Computed values

compound; symmetry; method; result
ScZr2; Cmcm, orthorhombic; r2SCAN meta-GGA; "field gradient Vzz (Sc) 2.37 ×10²¹ V/m²; field gradient's asymmetry (Sc) 0.07; quadrupole coupling size (Sc) 12.6 MHz; highest NQR line (Sc) 2.70 MHz; field gradient Vzz (Zr) 5.05 ×10²¹ V/m²; field gradient's asymmetry (Zr) 0.31"
C14H8N6Ni2; C2/c, monoclinic; r2SCAN+rVV10; "electrons per atom (filled shells, Ni 3d) 8.4; band centre from the valence band top (filled shells, Ni 3d) -1.47 eV; electrons per atom (filled shells, C 2p) 2.7; band centre from the valence band top (filled shells, C 2p) -4.73 eV; electrons per atom (filled shells, N 2p) 3.7; band centre from the valence band top (filled shells, N 2p) -3.88 eV"
Rb2Zn2SbAs; P-6m2, hexagonal; r2SCAN+rVV10; "interband onset 0.75 eV; sunlight absorbed by an opaque piece 70 %; daylight through a 10 nm film 46 %; width of hyperbolic range 0.00 eV; mean interband ε2 from 800 to 2500 nm 1.9"
Rb3ZnCl6; Cmc21, orthorhombic; r2SCAN+rVV10; "states at the Fermi level per eV per atom of its element (Zn 3d) 0.00; states at the Fermi level per eV per atom of its element (Cl 3p) 0.090"